With PBE+D3(BJ), we obtain for Pt3TiSSe7 (P3m1) (+2.4% biaxial strain in the (11-20) plane) a length of lattice vector a of 3.753 angstrom, a unit-cell parameter c of 20.89 angstrom, a density ρ of 8.083 g/cm³, an average nearest-neighbor distance of 2.512 angstrom, a shortest bond length from Ti to its first coordination sphere of 2.472 angstrom and a largest Ti–ligand distance in the first coordination shell of 2.677 angstrom.
With GGA-PBE, we obtain for CuCo (P3m1) a length of lattice vector a of 2.510 angstrom, a unit-cell parameter c of 12.56 angstrom, a density ρ of 8.901 g/cm³, an average nearest-neighbor distance of 2.481 angstrom, a shortest bond length from Co to its first coordination sphere of 2.421 angstrom and a largest Co–ligand distance in the first coordination shell of 2.581 angstrom.
With GGA-PBE, we obtain for TiZrPb2O6 (Pmm2) (+1% uniaxial strain along [001]) a length of lattice vector a of 4.023 angstrom, a cell length b of 7.968 angstrom, a unit-cell parameter c of 4.496 angstrom, a density ρ of 7.481 g/cm³, an average nearest-neighbor distance of 2.042 angstrom and a shortest bond length from Pb to its first coordination sphere of 2.487 angstrom.
With GGA-PBE, we obtain for SrCaNi5Zn5 (Cmm2) (+3% uniaxial strain along [100]) a length of lattice vector a of 5.479 angstrom, a cell length b of 9.014 angstrom, a unit-cell parameter c of 7.897 angstrom, a density ρ of 6.370 g/cm³, an average nearest-neighbor distance of 2.572 angstrom and a shortest bond length from Zn to its first coordination sphere of 2.455 angstrom.
With GGA-PBE, we obtain for YSbTe4 (P-6m2) (at 3 GPa) a length of lattice vector a of 4.200 angstrom, a unit-cell parameter c of 12.26 angstrom, a density ρ of 6.391 g/cm³, an average nearest-neighbor distance of 3.042 angstrom, a shortest bond length from Te to its first coordination sphere of 3.007 angstrom and a largest Te–ligand distance in the first coordination shell of 3.077 angstrom.
Calculations on AlIn2Y2N5 (Imm2) with GGA-PBE yield a length of lattice vector a of 3.303 angstrom, a cell length b of 4.794 angstrom, a unit-cell parameter c of 16.35 angstrom, a density ρ of 6.469 g/cm³, an average nearest-neighbor distance of 2.271 angstrom and a shortest bond length from In to its first coordination sphere of 2.263 angstrom.
Calculations on TiPSe3 (R-3) with PBE+D3(BJ) yield a length of lattice vector a of 6.254 angstrom, a unit-cell parameter c of 18.72 angstrom, a density ρ of 4.961 g/cm³ and an average nearest-neighbor distance of 2.329 angstrom.
With GGA-PBEsol, we obtain for Li3Ag2F5 (Immm) (-1.6% biaxial strain in the (001) plane) a length of lattice vector a of 2.827 angstrom, a cell length b of 4.327 angstrom, a unit-cell parameter c of 16.79 angstrom, a density ρ of 5.362 g/cm³, an average nearest-neighbor distance of 2.028 angstrom and a shortest bond length from Ag to its first coordination sphere of 2.280 angstrom.